Computed values

(112) EuRhIn2 surface [Cmcm, #63]
functional: r²SCAN
surface energy: 0.94 J/m2